First-principles data

the gas-phase ion-pair formation e⁻ + MoCp2(NH2) → MoCp(NH2)⁺ + Cp⁻ + e⁻ was studied in r²SCAN-D4//ωB97X-D3(BJ) (remark: not checked against measurements), where its 0 K thermochemical threshold energy equals 7.57 eV.

Within ωB97M-V//r²SCAN+rVV10, the reaction O-H* + Ru(EtCp)2 → O-Ru(EtCp)* + EtCpH (Ru(EtCp)2 = bis(ethylcyclopentadienyl)ruthenium) at a full inhibitor layer of benzotriazole (bound by benzotriazole + OH* → C6H4N3* + H2O; 2.1 per nm²) on amorphous SiO₂ film surface with an areal OH density of 4.1/nm² (1.45 nm² supercell) (remark: not checked against measurements; one patch of a glass that a learned potential made; the separated products may be too high; the slab has a lower form) is found to have a reaction energy from the separated reactants to the separated products of 1.91 eV.

Within BEEF-vdW on rescaled rev-vdW-DF2 geometries, N diffusing outward at the Pt(111) surface (initial state: most stable subsurface site down to 2.15 Å, final state: most stable surface site, 2.1 N atoms nm⁻²) is found to have an overall classical barrier height (ZPE excluded) of 0.17 eV.

Zr in place of Al at the 180° domain wall on (10-10) in wurtzite AlN (the zigzag inversion boundary IDB*, charge +1, one defect per 93 Å² of wall) was studied in r²SCAN+rVV10 (remark: not checked against measurements; uncorrected for its images' field, which can attract the wall), where its energy of attraction between the defect and the domain wall (negative if they repel) equals 0.016 eV and its unsigned energy difference of the defect between the two domains equals 0.000 eV.

Within HSE06 on r²SCAN+rVV10 geometries, antipolar orthorhombic (Pbca) ZrO2 with Al on 12.5% of the cation sites, Si on 6.25% of the cation sites and compensating vacancies on 3.12% of the O sites (stress-free, one quasi-random Zr26Al4Si2O62 cell) (remark: not checked against measurements; the polar phase is strongly distorted) is found to have an energy of the highest filled state with respect to the polar Pca2_1 phase's, with the anions as the alignment reference of 0.24 eV and a conduction band minimum relative to that of the polar Pca21 phase (aligned at the anions) of 0.27 eV.

Within rev-vdW-DF2, an antiparallel SnS₂ bilayer undergoing an interlayer translation from the AbC AcB to the AbC BaC registry (stacking listed bottom to top, anions in uppercase) (remark: not checked against measurements; sensitive to the choice of valence shells) is found to have an energy per unit area required to separate the layers of 16.98 meV/Å², a sliding energy barrier of 19.23 meV per unit cell, a barrier height per unit area along the sliding path of 1.644 meV/Å² and a maximum interlayer shear stress of 395 MPa.

Siᵢ in zinc-blende SiGe (an ordered alloy, charge +1, spin 1/2, about C1 symmetry, nucleus: Si with 1 Si at 2.34 Å and 3 Ge at 2.40 to 2.41 Å, 3.39 Å from the atom with the most spin) was studied in HSE06 (remark: this charge is never the stable one; sensitive to the k-mesh; the isotropic part lacks core polarization), where its ²⁹Si isotropic hyperfine coupling constant equals -30.7 MHz and its axial spin-dipolar term b of the ²⁹Si A-tensor (A∥ = a_iso + 2b) equals -1.48 MHz.

bond cleavage in CHNH* yielding CNH* and H* on the Mo/N-terminated (001) facet of β-phase Mo₂N was studied in harmonic transition-state theory on optB88-vdW//rev-vdW-DF2 (remark: the same calculation in rev-vdW-DF2 missed its lab check on barriers), where its base-10 logarithm of the forward reaction rate constant in s⁻¹ at 200 °C equals 7.4, its base-10 logarithm of the forward reaction rate constant in s⁻¹ at 300 °C equals 8.4 and its base-10 logarithm of the forward reaction rate constant in s⁻¹ at 400 °C equals 9.2.

A V_In-N_O pair in Ga1 In1 O4 Zn1 (P2/m, monoclinic) (+2 charge state, on the indium site bonded to 6 O at 2.15–2.21 Å and the oxygen site bonded to 1 Ga at 1.94 Å and 3 In at 2.21–2.23 Å, gallium and zinc arranged in rows) was studied in r2SCAN (remark: such values missed their lab check), where its O 1s XPS binding energy shift from the pristine host (initial-state approximation, one atom 1.5 Å away from the defect center) equals 3.48 eV, its O 1s XPS binding energy shift from the pristine host (initial-state approximation, one atom 1.9 Å away from the defect center) equals 3.31 eV, its O 1s XPS binding energy shift from the pristine host (initial-state approximation, one atom 2.7 Å away from the defect center) equals -0.38 eV, its oxygen 1s initial-state core-level shift (CLS) in binding energy with respect to the pristine crystal, for the one atom with the lower value among 2 inequivalent types 2.8 Å from the center of the defect equals -0.70 eV, its O 1s BE(defective) − BE(pristine), initial state only, single atom, higher-valued of 2 kinds of site at 2.8 Å from the defect centre equals 0.80 eV and its O 1s XPS binding energy shift from the pristine host (initial-state approximation, one atom 3.1 Å away from the defect center) equals 1.08 eV.

an SnS-type monolayer of SnSe (at +2% biaxial strain, uniform polarization reversal at fixed lattice) was studied in LDA (remark: not checked against measurements), where its ferroelectric switching barrier equals 1.16 meV per 4-atom cell.

polar o-HfO₂ co-doped on the cation sublattice with Si (3.12%) and Ti (3.12%) (mechanically free, single Hf₃₀SiTiO₆₄ SQS, monodomain, long axis as 1, polarization as 3, sign of P taken from the fluorite reference) was studied in r2SCAN (remark: not checked against measurements), where its C11 equals 287 GPa, its C22 equals 388 GPa, its C33 equals 390 GPa, its C23 equals 126 GPa, its C13 equals 75 GPa and its C12 equals 107 GPa.

An O atom (bonded to 2 Ga and 1 Zn; 3.21 Å from the defect) at interstitial H (charge -1; as H on metal; nearest metals Zn at 1.6 Å, In at 1.9 Å, Ga at 2.8 Å, In at 2.9 Å and In at 2.9 Å) in amorphous In-Ga-Zn oxide (In:Ga:Zn = 1:2:1) was studied in HSE06 on r²SCAN geometries (remark: such values missed their lab check; a learned potential made the glass; usually not the lowest form at this charge), where its nuclear quadrupole coupling constant C_Q of ¹⁷O equals 5.26 MHz.